DFT results

* B2 LiPd: PBE (remark: doubtful) mean Fermi velocity ⟨vF⟩ 7.510 10⁵ m/s
* MnNiO2 (P4/mmm): PBEsol mean Fermi velocity ⟨vF⟩ 3.405 10⁵ m/s, largest atomic spin magnetic moment 3.611 μB
* Ta3Ge (Pm-3m): PBE (remark: doubtful) mean Fermi velocity ⟨vF⟩ 3.349 10⁵ m/s
* ordered W0.5Mo0.5N (Pmm2), uniaxially strained by +2% along [100], zero transverse strain: LDA mean Fermi velocity ⟨vF⟩ 5.083 10⁵ m/s
* MnFeNi2 (P4/mmm): PBEsol (remark: not the ground state; doubtful) mean Fermi velocity ⟨vF⟩ 2.389 10⁵ m/s
* VN (P-6m2), fixed NbN cell: PBEsol mean Fermi velocity ⟨vF⟩ 2.007 10⁵ m/s
* Cr3Te (Fm-3m): LDA (remark: doubtful) mean Fermi velocity ⟨vF⟩ 2.498 10⁵ m/s
* CsCl-type ZnAg: PW91 (remark: doubtful) mean Fermi velocity ⟨vF⟩ 14.25 10⁵ m/s
* NbVP2 (Imm2): PBE mean Fermi velocity ⟨vF⟩ 2.461 10⁵ m/s
* L10 NiCu (P4/mmm), [110] axis strained uniaxially by -0.5%: LDA mean Fermi velocity ⟨vF⟩ 2.972 10⁵ m/s, strain energy per atom 0.102 meV atom⁻¹, applied uniaxial stress (σ > 0 for tension) -0.543 GPa
* ordered ScTe0.5Se0.5 (R-3m): optB88-vdW (remark: doubtful) mean Fermi velocity ⟨vF⟩ 3.143 10⁵ m/s
* TiGe (P63/mmc): PBEsol (remark: doubtful) mean Fermi velocity ⟨vF⟩ 2.711 10⁵ m/s
* AgCu2Al (P-6m2): PBEsol mean Fermi velocity ⟨vF⟩ 9.485 10⁵ m/s, polarization-averaged intraband plasma energy 6.580 eV, intraband plasma energy for polarisation parallel to the basal plane 6.311 eV, ħω_p,c 7.087 eV, (ρλ)_avg over directions 11.93 10⁻¹⁶ Ω m², resistivity–mean free path product in the basal plane 12.03 10⁻¹⁶ Ω m²
* hcp Co (P63/mmc), +2.4% biaxial strain parallel to (0001), zero out-of-plane strain: PBEsol (remark: doubtful) mean Fermi velocity ⟨vF⟩ 3.355 10⁵ m/s, strain energy per atom 19.75 meV atom⁻¹
* InBi (P4/nmm), +1.5% biaxial strain parallel to (001), zero out-of-plane strain: LDA (remark: doubtful: the k-mesh, or the interpolation on it, may be too coarse) mean Fermi velocity ⟨vF⟩ 5.936 10⁵ m/s
* hexagonal close-packed Mg: PBEsol (remark: doubtful) mean Fermi velocity ⟨vF⟩ 9.396 10⁵ m/s
* hcp Nb (P63/mmc): AM05 (remark: doubtful) mean Fermi velocity ⟨vF⟩ 4.858 10⁵ m/s
* CsCl-type IrAl, at a pressure of 4 GPa: revTPSS mean Fermi velocity ⟨vF⟩ 4.157 10⁵ m/s
* PbSiPAs (R3m): r2SCAN+rVV10 mean Fermi velocity ⟨vF⟩ 10.46 10⁵ m/s
* L12 Pd3Au, under biaxial strain of -1% in the (110) plane: PW91 (remark: doubtful) mean Fermi velocity ⟨vF⟩ 2.490 10⁵ m/s
* Ga2NSb (R3m): r2SCAN (remark: doubtful) mean Fermi velocity ⟨vF⟩ 5.519 10⁵ m/s
* ZrVN2 (P-6m2): AM05 (remark: doubtful) mean Fermi velocity ⟨vF⟩ 3.113 10⁵ m/s
* moncheite (PtTe2): r2SCAN+rVV10 (remark: doubtful) mean Fermi velocity ⟨vF⟩ 5.269 10⁵ m/s
* TeSe3 (P4/mmm): r2SCAN+D3(BJ) mean Fermi velocity ⟨vF⟩ 12.84 10⁵ m/s